Computed values

Formula & Space group & Functional & Result \\
\hline
orthorhombic Li$_{2}$PdP$_{2}$O$_{7}$ & Imma, no. 74 & r²SCAN & electron density-of-states effective mass 6.7 m0; effective DOS N$_{c}$ (T = 300 K) 4.4e+20 per cm³; energy of the next conduction band above the lowest one 0.24 eV; m$_{h}$* 1.3 m0; density of states effective mass of holes 7.3 m0; effective DOS N$_{v}$ (T = 300 K) 4.9e+20 per cm³ \\
orthorhombic BiVO$_{4}$ & Pnna, no. 52 & r²SCAN & electron density-of-states effective mass 6.7 m0; effective DOS N$_{c}$ (T = 300 K) 4.3e+20 per cm³; energy of the next conduction band above the lowest one 0.00 eV; m$_{h}$* 2.1 m0; density of states effective mass of holes 3.7 m0; effective DOS N$_{v}$ (T = 300 K) 1.8e+20 per cm³ \\
monoclinic Ba$_{6}$Te$_{5}$S & C2/m, no. 12 & r²SCAN+rVV10 & electron density-of-states effective mass 1.0 m0; effective DOS N$_{c}$ (T = 300 K) 2.5e+19 per cm³; energy of the next conduction band above the lowest one 0.36 eV; m$_{h}$* 0.72 m0; density of states effective mass of holes 1.5 m0; effective DOS N$_{v}$ (T = 300 K) 4.5e+19 per cm³ \\
hexagonal Rb$_{3}$ReF$_{8}$ & P6$_{3}$mc, no. 186 & r²SCAN & electron density-of-states effective mass 31 m0; effective DOS N$_{c}$ (T = 300 K) 4.4e+21 per cm³; energy difference from the first conduction band to the next with the same spin 0.00 eV; energy offset to the CBM of the other spin channel 0.34 eV; density of states effective mass of holes 19 m0; effective DOS N$_{v}$ (T = 300 K) 2.1e+21 per cm³ \\
triclinic C$_{15}$H$_{13}$ClN$_{4}$O$_{2}$ & P$\bar{1}$, no. 2 & r²SCAN+rVV10 & electron density-of-states effective mass 5.7 m0; effective DOS N$_{c}$ (T = 300 K) 3.5e+20 per cm³; energy of the next conduction band above the lowest one 0.15 eV; m$_{h}$* 20 m0; density of states effective mass of holes 10 m0; effective DOS N$_{v}$ (T = 300 K) 8.3e+20 per cm³ \\
monoclinic LiBa$_{2}$LaTe$_{4}$ & P2/m, no. 10 & r²SCAN+rVV10 & electron density-of-states effective mass 0.63 m0; effective DOS N$_{c}$ (T = 300 K) 1.3e+19 per cm³; energy of the next conduction band above the lowest one 1.31 eV; m$_{h}$* 0.97 m0; density of states effective mass of holes 1.7 m0; effective DOS N$_{v}$ (T = 300 K) 5.6e+19 per cm³ \\
monoclinic Na$_{2}$Ag$_{2}$ThSe$_{4}$ & C2/m, no. 12 & r²SCAN+rVV10 & electron density-of-states effective mass 0.43 m0; effective DOS N$_{c}$ (T = 300 K) 7.1e+18 per cm³; energy of the next conduction band above the lowest one 0.24 eV; m$_{h}$* 0.72 m0; density of states effective mass of holes 1.2 m0; effective DOS N$_{v}$ (T = 300 K) 3.4e+19 per cm³ \\
cubic RaPb$_{3}$Br$_{8}$ & Pm$\bar{3}$m, no. 221 & r²SCAN+rVV10 & electron density-of-states effective mass 0.96 m0; effective DOS N$_{c}$ (T = 300 K) 2.3e+19 per cm³; energy of the next conduction band above the lowest one 0.75 eV; m$_{h}$* 1.4 m0; density of states effective mass of holes 4.8 m0; effective DOS N$_{v}$ (T = 300 K) 2.6e+20 per cm³ \\
triclinic C$_{7}$H$_{10}$CuO$_{10}$ & P$\bar{1}$, no. 2 & r²SCAN+rVV10 & electron density-of-states effective mass 16 m0; effective DOS N$_{c}$ (T = 300 K) 1.5e+21 per cm³; energy difference from the first conduction band to the next with the same spin 0.07 eV; energy offset to the CBM of the other spin channel 0.63 eV; density of states effective mass of holes 9.5 m0; effective DOS N$_{v}$ (T = 300 K) 7.4e+20 per cm³ \\
monoclinic MgMn$_{2}$V$_{4}$O$_{12}$ & C2, no. 5 & r²SCAN+U & electron density-of-states effective mass 9.5 m0; effective DOS N$_{c}$ (T = 300 K) 7.3e+20 per cm³; energy difference from the first conduction band to the next with the same spin 0.06 eV; m$_{h}$* 5.4 m0; density of states effective mass of holes 5.2 m0; effective DOS N$_{v}$ (T = 300 K) 2.9e+20 per cm³ \\
FrLuSe2 & R-3m & r²SCAN+rVV10 & electron density-of-states effective mass 1.1 m0; effective DOS N$_{c}$ (T = 300 K) 2.8e+19 per cm³; energy of the next conduction band above the lowest one 1.63 eV; m$_{h}$* 0.75 m0; density of states effective mass of holes 1.6 m0; effective DOS N$_{v}$ (T = 300 K) 5.2e+19 per cm³ \\
monoclinic Y$_{2}$Mo$_{3}$O$_{12}$ & C2/c, no. 15 & r²SCAN & electron density-of-states effective mass 3.8 m0; effective DOS N$_{c}$ (T = 300 K) 1.9e+20 per cm³; energy of the next conduction band above the lowest one 0.00 eV; m$_{h}$* 5.6 m0; density of states effective mass of holes 6.6 m0; effective DOS N$_{v}$ (T = 300 K) 4.3e+20 per cm³ \\